When an F atom (in a molecule with no bond to the surface; bonded to C; one of 3 alike) of intact adsorbed CF3COOH on α-cristobalite SiO2(101) with 2.4 OSiMe3 and 2.4 OH per nm² (coverage 0.61 per nm²) is calculated with HSE06 ΔSCF on r²SCAN+rVV10 geometries (remark: not checked against measurements; one of several forms of this termination; at best metastable, as a reacted form is lower), the chemical shift ΔEb of the fluorine 1s binding energy relative to fluorine bonded to carbon in CF₃COOH vapour is -1.12 eV. When an F atom (bonded to Si, and to Si of the surface; one of 2 alike) of intact adsorbed SiF4 on bare β-Si3N4(0001) (coverage 0.67 per nm²) is calculated with PBEsol ΔSCF on r²SCAN+rVV10 geometries (remark: not checked against measurements; the surface is metastable, as it has a lower form; partly dissociated, with a bond stretched by over 18%; at best metastable, as a reacted form is lower), the chemical shift ΔEb of the fluorine 1s binding energy relative to fluorine bonded to silicon in SiF₄ vapour is -1.09 eV. When an F atom (bonded to B, and to Zr of the surface; one of 2 alike) of intact adsorbed BF3 on bare monoclinic-phase ZrO₂ (1̄11) substrate (adsorbate coverage of 0.75 per nm²) is calculated with r²SCAN ΔSCF on r²SCAN+rVV10 geometries (remark: not checked against measurements), the chemical shift ΔEb of the fluorine 1s binding energy relative to fluorine bonded to boron in BF₃ vapour is -3.66 eV, the ΔBE_initial(F 1s) vs. F bonded to B in BF₃(g) is -1.26 eV and the electronic relaxation part of the fluorine 1s XPS shift, referenced to F attached to B in BF₃ vapour is -2.40 eV. We ran PBEsol ΔSCF on r²SCAN+rVV10 geometries on an F atom (bonded to 3 In of the surface) of reacted ClF3 (split into ClF2 (on In and O) and F (on In)) on bare bixbyite In2O3(111) (coverage 0.56 per nm²) (remark: not checked against measurements; other products may be lower) and found that its F 1s core-level shift vs. the mean of the 3 F atoms bonded to Cl in gas-phase ClF₃ is -3.60 eV. We ran PBEsol ΔSCF on r²SCAN+rVV10 geometries on an F atom (bonded to B; one of 2 alike) of intact adsorbed BF3 on fluorinated m-HfO₂(1̄11) slab with 18.3 F atoms per nm² of surface (adsorbate coverage of 0.76 per nm²) (remark: not checked against measurements; the surface is metastable, as it has a lower form; a bond of the surface opens) and found that its chemical shift ΔEb of the fluorine 1s binding energy relative to fluorine bonded to boron in BF₃ vapour is -2.10 eV. We ran PBEsol ΔSCF on r²SCAN+rVV10 geometries on an F atom (in C5H2F6O2; bonded to C; one of 6 alike) of reacted hexafluoroacetylacetone (enol) (turned into C5H3F6O3 (with OH from the slab, on Ge)) on dimerized Ge(100) (2×1) fully covered by OH/H pairs, one per dimer, with the OH groups in line along one side of the row (adsorbate coverage of 0.78 per nm²) (remark: not checked against measurements; other products may be lower) and found that its core-level F 1s binding-energy shift relative to F bonded to C in gaseous Hhfac, a mean over 6 such atoms is -2.04 eV.